First-principles data

Calculations on TiNb2C (space group P63/mmc) with r²SCAN+SOC yield a D(E) averaged from about 0.2 eV below to about 0.2 eV above EF of 1.087 states/eV per atom.
Calculations on the (100) surface of BaZn2AsSb (space group #129) (9.7 Å thick) with optB88-vdW (remark: doubtful) yield a D(E) averaged from about 0.2 eV below to about 0.2 eV above EF of 0.357 states/eV per atom.
With r2SCAN, we obtain for a film, in (110) orientation, of RuPt3 (~10 Å slab cut parallel to {100} of the cubic parent structure, with Au occupying the outermost Pt sites) a D(E) averaged from about 0.2 eV below to about 0.2 eV above EF of 0.864 states/eV per atom, a spin polarization near the Fermi level of 10.00 % and a highest spin moment of any atom of 1.832 μB.
With PBEsol, we obtain for the (001) surface of PtSn2 (space group #14) (12.0 Å thick) a D(E) averaged from about 0.2 eV below to about 0.2 eV above EF of 0.385 states/eV per atom.
With TM, we obtain for MgAuZn2 (space group #119) a D(E) averaged from about 0.2 eV below to about 0.2 eV above EF of 0.247 states/eV per atom and an average Fermi velocity of 10.78 10⁵ m/s.
Calculations on the (010) surface of CoCu5Al4 (space group C2/m) (7.9 Å film) with HSE06 yield a D(E) averaged from about 0.2 eV below to about 0.2 eV above EF of 0.292 states/eV per atom and a highest spin moment of any atom of 1.991 μB.
With r2SCAN, we obtain for an isolated sheet of TiMoSeTe3 (space group #12) (2-layer stack) a D(E) averaged from about 0.2 eV below to about 0.2 eV above EF of 0.619 states/eV per atom.
Calculations on the (100) surface of V3Ru4Ni (space group #139) (8.4 Å thick) with PBEsol yield a D(E) averaged from about 0.2 eV below to about 0.2 eV above EF of 1.115 states/eV per atom.
With HSEsol, we obtain for the (110) surface of Pt2Pd3Cu (space group #123) (5.8 Å thick) a D(E) averaged from about 0.2 eV below to about 0.2 eV above EF of 0.555 states/eV per atom.
Calculations on Mg3ScNi4 (space group P4/mmm) with GAM yield a D(E) averaged from about 0.2 eV below to about 0.2 eV above EF of 0.605 states/eV per atom.
Calculations on the (110) surface of Ba8Pt3Pd2 (space group #12) (22.9 Å thick) with BEEF-vdW yield a D(E) averaged from about 0.2 eV below to about 0.2 eV above EF of 0.524 states/eV per atom.
With r²SCAN+rVV10, we obtain for the (11-20) surface of 1T-PdSe2 (space group #164) (5.6 Å thick) a D(E) averaged from about 0.2 eV below to about 0.2 eV above EF of 0.426 states/eV per atom.
Calculations on the (001) surface of Ni8SnAs2 (space group #2) (6.0 Å thick) with PBEsol yield a D(E) averaged from about 0.2 eV below to about 0.2 eV above EF of 1.034 states/eV per atom.
With r2SCAN, we obtain for the (10-11) surface of IrPd2Sn4 (space group R-3m) (10.8 Å film) a D(E) averaged from about 0.2 eV below to about 0.2 eV above EF of 0.488 states/eV per atom.
With PBEsol, we obtain for the (100) surface of TaWMo4 (space group Cmmm) (4.5 Å film) a D(E) averaged from about 0.2 eV below to about 0.2 eV above EF of 1.086 states/eV per atom.
Calculations on the (110) surface of Zr5VRu4 (space group P4/mmm) (4.6 Å film) with HISS (remark: not the ground state; doubtful) yield a D(E) averaged from about 0.2 eV below to about 0.2 eV above EF of 0.597 states/eV per atom.